DFT results

Experiment gives unstrained GaP (F-43m) an electron mass of 0.254 m_e. We ran PBEsol+D3 on gallium(III) phosphide (under biaxial strain of +1.2% in the (001) plane) (remark: doubtful) and found that its m_e* is 0.09 m_e. We ran r2SCAN meta-GGA on orthorhombic MnFePt2 in Pmmm, no. 47 and found that its calculated energy band gap is 0.00 eV. We ran PBE+D3(BJ) on trigonal In2Ga2SSe3 in P3m1, no. 156 (under biaxial strain of -1.5% in the (0001) plane) and found that its calculated energy band gap is 0.73 eV. We ran vdW-DF-cx on tetragonal Ba2TiNbO6 in P4/mmm, no. 123 (uniaxially strained by +2% along [100]) and found that its mean atomic volume is 13.4 Å³/atom. We ran DFT (PBE) on tetragonal Ge2SnTiO6 in P4/mmm, no. 123 and found that its hole eff. mass (directional harmonic avg.) is 1.357 m_e. When rhombohedral lithium scandium tetrafluoride in R-3m, no. 166 is calculated with DFT (PBE) (remark: doubtful), the m_e* is 8.24 m_e. We ran PBE+D3(BJ) on In4TeSeS2 in P3m1 (+3% biaxial strain in the (0001) plane) and found that its mean atomic volume is 30.2 Å³/atom. When trigonal InAl2N3 in P3m1, no. 156 (biaxially strained by -4.5% in the (0001) plane, cell otherwise fixed) is calculated with PET-OMat-S (machine-learned potential), the E_strained − E_unstrained is 67.29 meV per atom and the mean in-plane normal stress in the tension-positive convention is -21.48 GPa. When monoclinic Mg2GeSiN4 in Pc, no. 7 (uniaxially strained by +0.75% along [001]) is calculated with SevenNet-l3i5 (machine-learned potential), the E_strained − E_unstrained is 0.432 meV per atom and the tension-positive uniaxial stress is 1.608 GPa. We ran r2SCAN meta-GGA on rhombohedral Li2SbNbO6 in R-3, no. 148 and found that its mean atomic volume is 10.5 Å³/atom. We ran SevenNet-0 (machine-learned potential) on rhombohedral LiBiZr2O6 in R3, no. 146 (remark: without LO-TO splitting) and found that its highest phonon wavenumber at q = 0 (without LO–TO splitting) is 728 cm-1. We ran LAK on tetragonal Ge2SeTe in P4/mmm, no. 123 (under 2 GPa) and found that its calculated energy band gap is 0.00 eV. We ran DFT (PBEsol) on cubic AlFe2Si in Fm-3m, no. 225 (remark: doubtful) and found that its G_VRH is 136.0 GPa, its VRH Young's modulus is 342.2 GPa, its elastic stiffness c11 is 386.3 GPa, its VRH Poisson's ratio is 0.258, its polycrystalline longitudinal sound velocity is 8.028 km/s and its isotropic aggregate V_S is 4.584 km/s. Measurements on unstrained LiNbO3 (R3c) find an electronic permittivity of 4.5 (single crystal, at 1060 nm, square of refractive index at 1.06 um) and a refractive index of 2.21 (at 1550 nm). We ran r2SCAN+D3(BJ) on trigonal LN (-3% strain along the [1-100] axis, no transverse cell relaxation) and found that its mean clamped-ion dielectric constant is 4.954 and its mean long-wavelength refractive index is 2.226. We ran DFT (PBEsol) on CuGaOTe in P3m1 and found that its lattice parameter along the a axis is 3.560 Å, its c-axis lattice parameter is 6.610 Å, its calculated density is 6.337 g/cc and its mean nearest-neighbor separation is 2.156 Å. When trigonal MgZnO2 in P3m1, no. 156 (uniaxially strained by +1.5% along [0001]) is calculated with DFT (PBEsol), the mean ε_trans is -0.465 %. When CdI2-type hafnium disulphide is calculated with DFT-LDA, the G_VRH is 32.88 GPa, the VRH Young's modulus is 79.40 GPa, the elastic stiffness c11 is 157.2 GPa, the elastic stiffness c12 is 30.48 GPa and the elastic stiffness c13 is 9.55 GPa. We ran Stillinger-Weber (force field) on wurtzite ZnS in P63mc (+1.2% biaxial strain in the (0001) plane) and found that its E_strained − E_unstrained is 1.671 meV per atom and its mean in-plane normal stress in the tension-positive convention is 1.106 GPa. When hexagonal MoWS4 in P-6m2, no. 187 (under biaxial strain of -1% in the (0001) plane) is calculated with PBE+D3(BJ), the mean atomic volume is 17.1 Å³/atom. When a sheet of Pt4S4Te3Se is calculated with DFT-LDA, the calculated direct band gap is 1.016 eV. When tetragonal Fe3CoNi2 in P4/mmm, no. 123 is calculated with SevenNet-0 (machine-learned potential) (remark: without LO-TO splitting), the highest phonon wavenumber at q = 0 (without LO–TO splitting) is 273 cm-1. We ran DFT (PBEsol) on tetragonal TiVCu3Cd3 in P4mm, no. 99 and found that its density of states within about 0.2 eV of the Fermi energy is 0.744 states/eV per atom, its spin polarisation near the Fermi level is -8.30 % and its maximum site-projected spin moment is 0.286 μ_B. When Sn3GeS4Se4 in P-3m1 is calculated with PET-OMAD-S+D3(BJ) (machine-learned potential), the lowest Γ-point phonon frequency excluding acoustic modes (imaginary reported as negative) is 23.67 cm-1. We ran CHGNet 0.3.0 (machine-learned potential) on trigonal IrCu2 in P-3m1, no. 164 (under biaxial strain of -1.5% in the (0001) plane) and found that its mean atomic volume is 13.0 Å³/atom. We ran DFT (PBE) on tetragonal CaOsO3 in I4/mcm, no. 140 and found that its calculated density is 7.670 g/cc, its mean nearest-neighbor separation is 2.066 Å, its lattice parameter along the a axis is 5.616 Å, its c-axis lattice parameter is 7.643 Å and its mean distance between the osmium site and the 6 closest atoms is 2.015 Å. When rhombohedral Sn3SiGe4 in R3, no. 146 (under biaxial strain of +1% in the (0001) plane) is calculated with MACE-MPA-0 (machine-learned potential), the E_strained − E_unstrained is 1.084 meV per atom and the mean in-plane normal stress in the tension-positive convention is 0.683 GPa. When rhombohedral cesium monoxide in R-3m, no. 166 (+3% strain along the [1-100] axis, no transverse cell relaxation) is calculated with DFT (PBE), the lowest Γ-point phonon frequency excluding acoustic modes (imaginary reported as negative) is 46.81 cm-1. When tetragonal Mn2FePt in P4/mmm, no. 123 is calculated with SevenNet-0 (machine-learned potential), the bulk modulus B is 101 GPa. As measured, unstrained SiC (3C, F-43m) has a smallest direct gap of 6.0 eV (298 K). When 4H-silicon carbide in P6_3mc, no. 186 (under biaxial strain of +1% in the (0001) plane) is calculated with WC, the calculated direct band gap is 3.296 eV. When orthorhombic TaNbAl6 in Cmmm, no. 65 is calculated with DFT (PBEsol), the lowest Γ-point phonon frequency excluding acoustic modes (imaginary reported as negative) is 145.6 cm-1. When LaNi2PbSi in I4mm is calculated with DFT (PBE), the calculated density is 8.370 g/cc, the mean nearest-neighbor separation is 2.536 Å, the lattice parameter along the a axis is 4.299 Å, the c-axis lattice parameter is 10.55 Å and the mean distance between the lead site and the 5 closest atoms is 2.688 Å. When Sc4InN5 in R-3m (+3% biaxial strain in the (0001) plane) is calculated with DFT-LDA, the hole eff. mass (directional harmonic avg.) is 0.606 m_e.